Task: estimate the PET-MAD corrected by r2SCAN+U, by classical dynamics result for Hg2BaF6 (No. 139) (element: F, temperature: 800, vacancies: 0).
Answer: log D_tr (or upper bound) for F in the ideal lattice from DFT-corrected MLIP MD at T = 800 K -4.90 cm²/s, log₁₀ of the 800 K F ionic conductivity σ (defect-free lattice, may be an upper limit) 0.56 log₁₀ of S/cm and activation energy of fluorine self-diffusion in the defect-free crystal from molecular dynamics with a DFT-corrected interatomic potential 0.30 eV

Task: estimate the PET-MAD corrected by r2SCAN+U, by classical dynamics result for ordered Ba0.5Ca0.5F2 (No. 141) (element: F, temperature: 800, vacancies: 0).
Answer: log D_tr (or upper bound) for F in the ideal lattice from DFT-corrected MLIP MD at T = 800 K -5.60 cm²/s and log₁₀ of the 800 K F ionic conductivity σ (defect-free lattice, may be an upper limit) -0.30 log₁₀ of S/cm

Task: estimate the PET-MAD corrected by r2SCAN+U, by classical dynamics result for Pb2BaF6 (No. 139) (element: F, temperature: 800, vacancies: 0).
Answer: log D_tr (or upper bound) for F in the ideal lattice from DFT-corrected MLIP MD at T = 800 K -4.83 cm²/s, log₁₀ of the 800 K F ionic conductivity σ (defect-free lattice, may be an upper limit) 0.28 log₁₀ of S/cm and activation energy of fluorine self-diffusion in the defect-free crystal from molecular dynamics with a DFT-corrected interatomic potential 0.27 eV